{"formula": "cyclo[C(C)CHCHCHCH] adsorbed on Rh(211)", "xc": "rev-vdW-DF2", "shortest bond from adsorbate C to surface Rh [Å]": 1.97, "longest C-C bond length within the adsorbate [Å]": 1.50}